According to DFT (r2SCAN), an O atom (bonded to 2 In and 2 Zn; 3.30 Å from the defect) at an O vacancy holding two H (charge +2; as one H on metal and a hydroxyl; the missing O was bonded to 2 In and 2 Zn; nearest metals Zn at 1.8 Å, In at 2.4 Å, In at 2.4 Å, Zn at 2.8 Å and Zn at 3.6 Å) in In-Zn-O in the amorphous phase (In:Zn at. ratio 1:5) (remark: such values missed their lab check; a learned potential made the glass) has a nuclear quadrupole coupling constant C_Q of ¹⁷O of 4.21 MHz and an asymmetry parameter of the nuclear quadrupole interaction of 0.61.